First-principles data

Compound; System; Functional; Remark; Harmonic wavenumber [cm-1]
SiO2(101) (α-cristobalite, 4.9 single silanols/nm²); "loss peak (mostly the O-H stretch of weakly hydrogen-bonded OH bonded to Si; the lower in wavenumber of 2 such) in the infrared difference spectrum (after less before, reacting groups only, field normal to the surface, 20 cm-1 line width) of the step O-H* + RuCp2 → O-Ru(C5H5)* + CpH, supercell cross-section 1.6 nm²"; r2SCAN+rVV10; "such values missed their lab check in r2SCAN+rVV10; the product may have lower forms"; 3697